Crystal & Space group & Case & Theory & Remark & Result \\
\hline
rutile TiO2 with 2 Lu for Ti and 1 O vacancy in 16 formula units & - & lowest arrangement found, stress-free, space group P1, the ideal rutile cell's axes a ≤ b, single domain at 0 K and fixed strain & DFT-PBEsol & the same calculation in r2SCAN+rVV10 missed its lab check; the rutile cell can't hold a distortion that may lower it; seems to include a switch that may be irreversible; the cell is polar, so this may be a frozen ferroelectric's response; undoped rutile TiO2 comes out much too soft & c-axis relative permittivity between −1 and +1 MV/cm 220; induced polarization at 1 MV/cm in the stiffer direction along the c axis 14.60 μC cm⁻²; energy storage density at 1 MV/cm in the stiffer direction along the c axis 7.15 J/cm³; dielectric polarization induced by a c-axis bias of 1 MV/cm of the softer polarity 24.18 μC cm⁻²; stored energy density W at E = 1 MV/cm (E ∥ c, softer sense) 10.50 J/cm³ \\
non-crystalline InGaZnO$_4$ formed by cooling at 3 kelvin per picosecond & - & Ga atom (neighbours O at 1.81, 1.84 and 1.92 Å; H at 1.64 Å; nearest metal Zn at 3.05 Å; 1.64 Å from the defect) at an O vacancy holding two H (charge 0; as two H on metals; the missing O was bonded to 1 In, 1 Ga and 2 Zn; nearest metals Ga at 1.9 Å, Zn at 2.2 Å, In at 2.4 Å, Zn at 2.5 Å and Ga at 3.5 Å) & HSE06 on r2SCAN geometries & such values missed their lab check; a learned potential made the glass & C_Q (e²qQ/h) of ⁷¹Ga -15.8 MHz; η (EFG) 0.25 \\
4H-SiC & P6$_3$mc & complex formed by phosphorus at the silicon position and oxygen at the carbon position (PSi–OC), 4H polytype, charge +2, spin 1/2, on the hexagonal site of C and the quasi-cubic site of Si, about Cs symmetry, nucleus: C with 4 Si at 1.87 to 1.90 Å, 4.57 Å from the atom with the most spin, mean of 2 alike & DFT-HSE06 & - & ¹³C hyperfine A-tensor eigenvalue closest to zero 11.0 MHz; principal ¹³C hyperfine coupling constant of intermediate magnitude 11.1 MHz; principal ¹³C hyperfine coupling constant of largest magnitude 16.1 MHz; part of the ¹³C hyperfine constant a$_{iso}$ due to core-electron spin polarization -1.47 MHz \\
aqueous conversion of [Hf(O2)(OH)3(H2O)2]⁻ (distorted pentagonal bipyramidal, singlet, ligand bound by 2 O) to [Hf(HO2)(OH)4(H2O)]⁻ (octahedral, singlet, ligand bound by 1 O, protonated at O) & - & balanced by liquid water; ligand, in any protonation state: peroxide & r2SCAN-D4/SMD//B3LYP-D4 with no outer waters & not checked against measurements & standard Gibbs energy change (ΔG°, 25 °C) 9.7 kJ mol⁻¹ \\
Co & P6$_3$/mmc & Os substituting for Co at the basal ⟨a⟩ edge dislocation, Burgers vector 1/3⟨11-20⟩, line along ⟨1-100⟩, glide plane (0001), one defect per 8.7 Å of line & RPBE & - & nearest-neighbor distance of Os in the bulk 2.53 Å; q_Löwdin(Os), bulk -0.16 e; m$_{Hirshfeld}$(Os) in the bulk 0.10 Bohr magnetons \\
TaI$_5$ on Al-terminated Al$_3$Ta(110) & - & - & RPBE//rev-vdW-DF2 & the same calculation in rev-vdW-DF2 missed its lab check; some starts fell apart, so it may be short-lived & adsorption energy E$_{ads}$ (negative = bound) -1.10 eV; formation energy referenced to solid Ta and gas-phase HI and H$_2$ -4.26 eV \\
wurtzite GaN & P63mc & B on Ga's site, neutral, 1e20 defects/cm³ & r2SCAN + T-matrix and Boltzmann transport & this method missed its lab check & mean rate of pure mass-difference scattering of phonons by defects at 1 THz 0.031 ns⁻¹; mean rate of pure mass-difference scattering of phonons by defects at 1.5 THz 0.15 ns⁻¹; mean rate of pure mass-difference scattering of phonons by defects at 2 THz 0.45 ns⁻¹; mean rate of pure mass-difference scattering of phonons by defects at 3 THz 2.1 ns⁻¹; mean rate of pure mass-difference scattering of phonons by defects at 4 THz 6.6 ns⁻¹; mean rate of pure mass-difference scattering of phonons by defects at 6 THz 43 ns⁻¹ \\
single ruthenium adatom on rhodium (111) subjected to 1.5% in-plane biaxial compression & - & - & transition-state theory on RPBE with PBEsol's prefactor & not checked against measurements & jump rate per path along the easiest diffusion direction at 25 °C 6.5e+09 s⁻¹; jump rate per path along the easiest diffusion direction at 100 °C 2.1e+10 s⁻¹; jump rate per path along the easiest diffusion direction at 250 °C 8.1e+10 s⁻¹ \\
a-SiO$_2$ (4.1 OH/nm²) & - & reaction [C7H18NO2Si]* + Ru(tmm)(CO)3 → [C7H18NO2Si]Ru(tmm)(CO)2* + CO (Ru(tmm)(CO)3 = tricarbonyl(trimethylenemethane)ruthenium) at a full inhibitor layer of (3-aminopropyl)triethoxysilane (bound by APTES + H* → SiC7H18NO2* + C2H6O; 1.4 per nm²), less one molecule per cell,, 1.45 nm² cell & optB88-vdW//r2SCAN+rVV10 & not checked against measurements; an unconfirmed saddle; one patch of a glass that a learned potential made; the slab has a lower form & saddle-point energy relative to the isolated reactants 1.31 eV; E$_{TS}$ − E$_{IS}$, with the adsorbed state as initial state (IS) 2.29 eV \\
W(110) (clean surface) & - & surface W atom (bonded to 10 W, and to C of the adsorbate; 0.1 Å above the adsorbate-free surface's top heavy atom; one of 3 alike) beside reacted CoCp(CO)2 (split into C6H5CoO (on W) and CO (on W)), coverage 0.88 per nm² & RPBE ΔSCF on r2SCAN+rVV10 geometries & its lab check passed, but had no case like this; other products may be lower & E$_B$(W 4f7/2) (E$_F$ = 0, calibrated to one experimental line) 31.01 eV; ΔE$_B$(W 4f7/2) relative to the substrate line -0.38 eV \\
amorphous In-Zn-O with In:Zn = 1:2 & - & In atom (bonded to 6 O; 3.87 Å from the defect) at an O vacancy holding one H (charge +1; as H on metal; the missing O was bonded to 1 In and 3 Zn; nearest metals Zn at 1.6 Å, Zn at 2.3 Å, In at 2.3 Å, Zn at 2.9 Å and Zn at 3.6 Å) & DFT-r2SCAN & such values missed their lab check, which had only other elements; a learned potential made the glass; includes a lasting rearrangement of the glass & ¹¹⁵In quadrupole coupling C_Q (eQV_zz/h) -155 MHz; η (EFG) 0.76 \\
Ga2O3 & C2/m & β-gallia-type structure, axes b < c < a, β = 104°, in uniaxial strain normal to (100), lateral lattice held & DFT-r2SCAN & not checked against measurements; approximate; only a few wavevectors were tested & ideal strength (true stress, limited by elastic instability) 14.2 GPa; engineering strain at which the crystal first becomes unstable in tension 8.5 % \\
Cl substituting for Ni at the coincidence interface of NiAl(110) with Ru(0001) & - & substituting for Ni 0.7 Å from the interface plane, one solute atom per 0.93 nm², matched at 8:15 surface cells, rotated by 30°, Ru strained by -0.2% and -2.2% & DFT-r2SCAN & not checked against measurements; an idealized interface, with no sites tried inside the Ru & E$_{seg}$ vs. substitutional solute in bulk NiAl (E$_{seg}$ < 0: segregation favored) -0.82 eV \\
AlN & - & molybdenum at an interstitial site ($\mathrm{Mo_{i}}$), neutral, 1e20 defects/cm³ & r2SCAN + T-matrix and Boltzmann transport & this method missed its lab check & mean phonon-defect scattering rate τ⁻¹ at a frequency of 2 THz 1.8 ns⁻¹; mean phonon-defect scattering rate τ⁻¹ at a frequency of 3 THz 11 ns⁻¹; mean phonon-defect scattering rate τ⁻¹ at a frequency of 4 THz 40 ns⁻¹; mean phonon-defect scattering rate τ⁻¹ at a frequency of 6 THz 160 ns⁻¹; mean phonon-defect scattering rate τ⁻¹ at a frequency of 8 THz 170 ns⁻¹; mean phonon-defect scattering rate τ⁻¹ at a frequency of 12 THz 220 ns⁻¹ \\
InP (F-43m) with Si on 3.7% of the P sites (7.3×10²⁰ cm⁻³) & - & periodic array of neutral dopants, at the undoped r2SCAN+rVV10 lattice, no spin-orbit coupling & DFT-r2SCAN & not checked against measurements & energy difference between the valence band edge and the Fermi level (E$_v$ − E$_F$) 0.191 eV; CBM position above E$_F$ 1.157 eV \\
hydroxylated (0001) surface of α-Al$_2$O$_3$ with a bridging OH density of 15.3 nm⁻² & - & O atom (in C12H27HfO3; bonded to C and Hf; accepting an H bond from O; O-C 1.42 Å, O-Hf 2.00 Å; one of 2 alike) of the adsorbed product of the step O-H* + Hf(OtBu)4 → O-Hf(OtBu)3* + tBuOH, coverage 0.73 per nm² & PBEsol ΔSCF on r2SCAN+rVV10 geometries & not checked against measurements; the product may have lower forms & core-level O 1s binding-energy shift (relative to O bonded to C and Hf in gaseous Hf(OtBu)4) -1.46 eV \\